{"compound": "the reaction Ni(CH2CHCH2)(Cp)* + H* → Ni(Cp)* + CH3CHCH2* on Ni/Si-terminated NiSi(111) precovered with 2.6 H per nm²", "system": "1.16 nm² cell", "method": "harmonic transition-state theory on RPBE//rev-vdW-DF2", "remark": "the layer rearranges into a higher form than its reference, and a lower one may exist; the path may rise further; only an estimate, as no saddle converged; may be too fast, as any rise to the separated fragments isn't counted", "log10 of the forward rate constant in site⁻¹ s⁻¹ at 200 °C and unit coverages": 5.7, "log10 of the forward rate constant in site⁻¹ s⁻¹ at 300 °C and unit coverages": 6.9, "log10 of the forward rate constant in site⁻¹ s⁻¹ at 400 °C and unit coverages": 7.7}
{"compound": "reaction Ru(dmbd)(CO)3* → Ru(CH3C(CH)C(CH2)CH3)(CO)3* + H* on Ru(0001) precovered with 3.8 NH per nm²", "system": "1.59 nm² cell, dmbd: 2,3-dimethylbutadiene", "method": "harmonic transition-state theory on r²SCAN+rVV10//rev-vdW-DF2", "remark": "the same calculation in rev-vdW-DF2 missed its lab check on clean surfaces' barriers; a ligand is bound by another atom than usual; DFT didn't follow the whole path; may be too fast, as any rise to the separated fragments isn't counted", "log10(kf/s⁻¹) at 200 °C": 9.6, "log10(kf/s⁻¹) at 300 °C": 10.4, "log10(kf/s⁻¹) at 400 °C": 10.9}
{"compound": "the reaction Al(C2H5)2(Cp)* → Al(C2H5)2* + (Cp)* on Al/Ru-terminated RuAl(110)", "method": "harmonic transition-state theory on rev-vdW-DF2", "remark": "this method missed its lab check on barriers; an adsorbate's ring lies on the surface, and has nearly left its metal", "log10(kf/s⁻¹) at 200 °C": 11.4, "log10(kf/s⁻¹) at 300 °C": 11.9, "log10(kf/s⁻¹) at 400 °C": 12.2}
{"compound": "the reaction Si3H8* → SiH3SiH2SiH2* + H* on Si-terminated NbSi2(10-12) precovered with 9.1 Cl per nm²", "system": "1.53 nm² cell", "method": "harmonic transition-state theory on optB88-vdW//rev-vdW-DF2", "remark": "the same calculation in rev-vdW-DF2 missed its lab check on clean surfaces' barriers; the surface itself rearranges; an adsorbed state may be short-lived; it may split as it lands; the layer has a lower arrangement that the search missed; the layer rearranges into a higher form than its reference, and a lower one may exist; the search may have missed a lower arrangement of the layer; may include a further rebuilding of the surface; the barrier may be far too high, as the top wasn't joined to the reactant; getting through the layer probably has a higher barrier; no saddle, as the path falls straight to the products; further bonds break past the saddle", "log10(kf/s⁻¹) at 200 °C": -0.2, "log10(kf/s⁻¹) at 300 °C": 1.5, "log10(kf/s⁻¹) at 400 °C": 2.7}
{"compound": "surface reaction Mo(CH3)Cl4(ads) + H(ads) → MoCl4(ads) + CH4(ads) on Mo(111)", "method": "harmonic transition-state theory on r²SCAN+rVV10//rev-vdW-DF2", "remark": "the same calculation in rev-vdW-DF2 missed its lab check on barriers; the path may rise further; a lower minimum lies just before the saddle; only an estimate, as no saddle converged; further bonds break past the saddle", "log10 of the forward rate constant in site⁻¹ s⁻¹ at 200 °C and unit coverages": 9.2, "log10 of the forward rate constant in site⁻¹ s⁻¹ at 300 °C and unit coverages": 10.6, "log10 of the forward rate constant in site⁻¹ s⁻¹ at 400 °C and unit coverages": 11.5}
{"compound": "MoBr4* dissociation to MoBr3* + Br* on the (110) face of Si-terminated Mo3Si carrying 7.4 CH3 per nm²", "system": "surface cell area 1.35 nm²", "method": "harmonic transition-state theory on RPBE//rev-vdW-DF2", "remark": "the layer has a lower arrangement that the search missed; the barrier may be far too high, as the top wasn't joined to the reactant; no saddle, as the path falls straight to the products; may be too fast, as any rise to the separated fragments isn't counted; the reactant is unbound in this method, so this means little", "log10(kf/s⁻¹) at 200 °C": -26.0, "log10(kf/s⁻¹) at 300 °C": -19.9, "log10(kf/s⁻¹) at 400 °C": -15.6}
{"compound": "Ir(Me-amd)(CO)2* → Ir(CH3NC(CH3)NCH2)(CO)2* + H* on Ir(111) with 5.0 C2H5 nm⁻² preadsorbed", "system": "1.61 nm² cell, Me-amd: N,N'-dimethylacetamidinate", "method": "harmonic transition-state theory on optB88-vdW//rev-vdW-DF2", "remark": "the same calculation in rev-vdW-DF2 missed its lab check on clean surfaces' barriers; may be too fast, as any rise to the separated fragments isn't counted", "log10(kf/s⁻¹) at 200 °C": 5.4, "log10(kf/s⁻¹) at 300 °C": 6.9, "log10(kf/s⁻¹) at 400 °C": 7.9, "base-10 logarithm of the reaction probability per incident gas molecule at 300 °C, if not blocked by the layer": -3.7}
{"compound": "cyclo[C(CH3)CH2CH2CHCH]* → MeCpH* + H* on Rh(100)", "system": "MeCpH: 1-methylcyclopentadiene", "method": "harmonic transition-state theory on r²SCAN+rVV10//rev-vdW-DF2", "remark": "the same calculation in rev-vdW-DF2 missed its lab check on barriers", "log10(kf/s⁻¹) at 200 °C": 12.2, "log10(kf/s⁻¹) at 300 °C": 12.2, "log10(kf/s⁻¹) at 400 °C": 12.3, "log10 of the reverse rate coefficient in s⁻¹ per surface site at 300 °C, for unit coverages of the reacting species": 6.3}
{"compound": "reaction AlH(CH3)2* → Al(CH3)2* + H* on Al-terminated θ-CuAl2(001) precovered with 2.2 hfac per nm²", "system": "1.83 nm² cell, hfac: hexafluoroacetylacetonate", "method": "harmonic transition-state theory on RPBE//rev-vdW-DF2", "remark": "the layer rearranges into a lower form than its reference; the layer has a lower arrangement that the search missed; counts from the reactant's rearranged layer; the search may have missed a lower arrangement of the layer", "log10(kf/s⁻¹) at 200 °C": 7.4, "log10(kf/s⁻¹) at 300 °C": 8.5, "log10(kf/s⁻¹) at 400 °C": 9.2, "log10 of the reverse rate coefficient in s⁻¹ per surface site at 300 °C, for unit coverages of the reacting species": 11.7}
{"compound": "the reaction MoF6* → MoF5* + F* on Mo/Si-terminated tetragonal MoSi2(110)", "method": "harmonic transition-state theory on r²SCAN+rVV10//rev-vdW-DF2", "remark": "the same calculation in rev-vdW-DF2 missed its lab check on barriers; DFT didn't follow the whole path", "log10(kf/s⁻¹) at 200 °C": 9.4, "log10(kf/s⁻¹) at 300 °C": 10.0, "log10(kf/s⁻¹) at 400 °C": 10.4, "log10 of the reverse rate coefficient in s⁻¹ per surface site at 300 °C, for unit coverages of the reacting species": -2.7, "log10 of the reaction probability per gas-surface collision at 300 °C": 0.0}
{"compound": "reaction AlH2(Cp)* → AlH2* + (Cp)* on Al-terminated NiAl(100)", "method": "harmonic transition-state theory on optB88-vdW//rev-vdW-DF2", "remark": "the same calculation in rev-vdW-DF2 missed its lab check on barriers; an adsorbate's ring lies on the surface, and has nearly left its metal; the barrier may be far too high, as the top wasn't joined to the reactant; no saddle, as the path falls straight to the products", "log10(kf/s⁻¹) at 200 °C": 8.7, "log10(kf/s⁻¹) at 300 °C": 9.7, "log10(kf/s⁻¹) at 400 °C": 10.3}
{"compound": "dissociation of adsorbed CH3CHCH2 into adsorbed CH2CHCH2 and H on AlCl-precovered Al/Co-terminated CoAl(110) (6.6 AlCl/nm²)", "system": "surface cell area 0.91 nm²", "method": "harmonic transition-state theory on rev-vdW-DF2", "remark": "this method missed its lab check on clean surfaces' barriers; the layer rearranges into a higher form than its reference, and a lower one may exist", "log10(kf/s⁻¹) at 200 °C": -1.1, "log10(kf/s⁻¹) at 300 °C": 1.4, "log10(kf/s⁻¹) at 400 °C": 3.1, "base-10 logarithm of the reaction probability per incident gas molecule at 300 °C, if not blocked by the layer": -12.8}
{"compound": "elementary step cyclo[C(CH3)(SiI2)CHCHCHCH]* → (MeCp)* + SiI2* on Si-terminated (210) HfSi in the b < c < a axis convention", "method": "harmonic transition-state theory on rev-vdW-DF2", "remark": "this method missed its lab check on barriers", "log10(kf/s⁻¹) at 200 °C": 3.9, "log10(kf/s⁻¹) at 300 °C": 5.6, "log10(kf/s⁻¹) at 400 °C": 6.8, "log10 of the reverse rate coefficient in s⁻¹ per surface site at 300 °C, for unit coverages of the reacting species": 0.3}
{"compound": "the reaction HfNCl* + H* → HfN* + HCl* on Hf/N-terminated HfN(100)", "method": "harmonic transition-state theory on optB88-vdW//rev-vdW-DF2", "remark": "the same calculation in rev-vdW-DF2 missed its lab check on barriers; freeing the products takes more than this barrier; the path's real top is probably higher; only an estimate, as no saddle converged; a reactant or product has no intact minimum", "log10 of the forward rate constant in site⁻¹ s⁻¹ at 200 °C and unit coverages": -18.6, "log10 of the forward rate constant in site⁻¹ s⁻¹ at 300 °C and unit coverages": -12.9, "log10 of the forward rate constant in site⁻¹ s⁻¹ at 400 °C and unit coverages": -8.8}